Computed values

compound & symmetry & method & result \\
\hline
V$_{8}$MoRu$_{2}$ & C2/m, No. 12 & DFT (r2SCAN) & interband ε2 (3 eV) 28; interband ε2 (5 eV) 11 \\
MgRhGe & P4/nmm, No. 129 & DFT (r2SCAN) & interband ε2 (3 eV) 7.9; interband ε2 (5 eV) 7.5 \\
BaPdZrS$_{3}$ & P2$_{1}$/m, No. 11 & DFT (r2SCAN) & interband ε2 (3 eV) 6.3; interband ε2 (5 eV) 6.7 \\
Sc$_{2}$Pd$_{3}$Ge$_{2}$ & C2/m, No. 12 & DFT (r2SCAN) & interband ε2 (0.5 eV) 53; interband ε2 (0.75 eV) 46; interband ε2 (1 eV) 37; interband ε2 (1.25 eV) 31; interband ε2 (1.5 eV) 26; interband ε2 (2 eV) 19 \\
YRh$_{2}$Si & Cmcm, No. 63 & DFT (r2SCAN) & interband ε2 (0.5 eV) 45; interband ε2 (0.75 eV) 34; interband ε2 (1 eV) 28; interband ε2 (1.25 eV) 29; interband ε2 (1.5 eV) 31; interband ε2 (2 eV) 24 \\
MnCo$_{2}$ & Cmmm, No. 65 & DFT (r2SCAN) & interband ε2 (3 eV) 20; interband ε2 (5 eV) 6.9 \\
La$_{3}$NiIr$_{2}$Sn$_{3}$ & P$\bar{6}$2m, No. 189 & DFT (r2SCAN) & interband ε2 (0.5 eV) 44; interband ε2 (0.75 eV) 23; interband ε2 (1 eV) 29; interband ε2 (1.25 eV) 31; interband ε2 (1.5 eV) 28; interband ε2 (2 eV) 19 \\
AuGeSiP$_{3}$ & Cm, No. 8 & DFT (r2SCAN) & interband ε2 (0.5 eV) 5.8; interband ε2 (0.75 eV) 3.5; interband ε2 (1 eV) 2.5; interband ε2 (1.25 eV) 2.6; interband ε2 (1.5 eV) 3.8; interband ε2 (2 eV) 11 \\
Mg5Pt6Sb & Immm & DFT (r2SCAN) & interband ε2 (3 eV) 13; interband ε2 (5 eV) 6.1 \\
Zr$_{2}$Nb & C2/m, No. 12 & DFT (r2SCAN) & interband ε2 (0.5 eV) 128; interband ε2 (0.75 eV) 80; interband ε2 (1 eV) 57; interband ε2 (1.25 eV) 36; interband ε2 (1.5 eV) 26; interband ε2 (2 eV) 17 \\
BaRh$_{2}$Zn$_{2}$ & I4/mmm, No. 139 & DFT (r2SCAN) & interband ε2 (3 eV) 11; interband ε2 (5 eV) 5.5 \\
LaCr2Al20 & Fd-3m & DFT (r2SCAN) & interband ε2 (3 eV) 19; interband ε2 (5 eV) 7.1 \\
V2CoPt & P4/mmm & DFT (r2SCAN) & interband ε2 (3 eV) 25; interband ε2 (5 eV) 6.9 \\
La$_{2}$Au$_{3}$Ge & Pmm2, No. 25 & DFT (r2SCAN) & interband ε2 (0.5 eV) 58; interband ε2 (0.75 eV) 37; interband ε2 (1 eV) 30; interband ε2 (1.25 eV) 23; interband ε2 (1.5 eV) 20; interband ε2 (2 eV) 14 \\
LaMg$_{2}$In & F$\bar{4}$3m, No. 216 & DFT (r2SCAN) & interband ε2 (3 eV) 11; interband ε2 (5 eV) 4.7 \\
Sn$_{4}$Bi & P2$_{1}$/c, No. 14 & r²SCAN+rVV10 & interband ε2 (3 eV) 9.3; interband ε2 (5 eV) 2.7 \\